First-principles data

According to RPA@r2SCAN, RhPt3 in No. 123 has an energy of formation of -0.01 eV/atom.
At the PBEsol level, Ca4Cd4Si3Ge in No. 107 shows a bulk modulus of 56 GPa.
According to r2SCAN, ZrTa2NbSi2 in No. 8 has a mean distance from the Nb site to its 15 nearest neighbours of 3.064 Å.
According to r2SCAN, Cs2CaBr2I2 in I4/mmm has a static permittivity of 6.5.
According to r2SCAN, Ca3Zn in No. 221 has a volume of 32.4 Å³/atom.
At the HSE06 level, GeSi3O8 in No. 81 shows a lattice constant a of 5.001 Å, a lattice constant c of 7.426 Å, a density of 2.547 g/cm³ and a mean distance to the nearest neighbour of 1.624 Å.
According to SCAN+rVV10, ReVS3Te in P3m1 has a calculated band gap of 0.00 eV.
At the LDA level, HfTi2Re in Immm shows a calculated band gap of 0.00 eV.
As measured, unstrained Ni3Fe (Cu3Au type, Pm-3m) has an ordered moment of 2.97 μB (for Fe, ordered, neutron diffraction). According to OFR2, L12 Ni3Fe in Pm-3m (-1% uniaxial strain along [110]) has a density of states within about 0.2 eV of the Fermi level of 0.706 states/eV per atom, a mean Fermi velocity of 3.201 10⁵ m/s, a spin polarisation near the Fermi level of -58.45 % and a largest spin moment on one atom of 2.951 μB.
At the SCAN level, CaPdGeSi2 in I4mm shows a calculated band gap of 0.00 eV.
At the HSE06 level, CdTlAs3O6 in R3 shows a volume of 20.2 Å³/atom.
According to PET-OMAD-S (machine-learned potential), InGa3Sb2As2 in No. 160 (remark: without LO-TO splitting) has a top optical phonon of 245 cm-1.